Crystal	Symmetry	Case	Method	Remark	Result	lab value
CdCl2-type CoCl2	-	-	LDA+U	-	harmonic mean of the directional hole effective masses 1.125 mₑ; highest spin moment of any atom 2.642 μB	ordered moment = 3.1 μB (rhombohedral, for Co, neutron diffraction)
InAl3P2As2	Pmm2	[100] axis strained uniaxially by +1.6%	r2SCAN	-	harmonic mean of the directional hole effective masses 0.286 mₑ; energy relative to the unstrained structure 2.071 meV/atom; tension-positive uniaxial stress 1.807 GPa	-
Sn2FeNbO6	Amm2	-	PBE	doubtful: the gap is so narrow that the bands may be inverted	harmonic mean of the directional hole effective masses 0.513 mₑ	-
YSc4InN6	C2/m	under biaxial strain of +2.4% in the (001) plane, other dimensions fixed	PBEsol	-	harmonic mean of the directional hole effective masses 0.466 mₑ; energy relative to the unstrained structure 19.43 meV/atom; direction-averaged in-plane stress σip (positive for tension) 10.55 GPa	-
AgCuCl2	P3m1	-	r2SCAN	-	harmonic mean of the directional hole effective masses 1.212 mₑ	-
ordered In0.75Ga0.25Se	Pm	[100] axis strained uniaxially by -2.4%	PBE+D3(BJ)	-	harmonic mean of the directional hole effective masses 0.151 mₑ; energy relative to the unstrained structure 3.100 meV/atom; tension-positive uniaxial stress -1.440 GPa	-
Mo4Se3S5	Cm	-	GFN1-xTB (tight binding)	doubtful: it relaxed to a cell whose proportions differ from the given one's by over 8%	harmonic mean of the directional hole effective masses 1.222 mₑ	-
cryolite-type Na3YF6	P21/c	-	r2SCAN	doubtful	harmonic mean of the directional hole effective masses 8.579 mₑ	-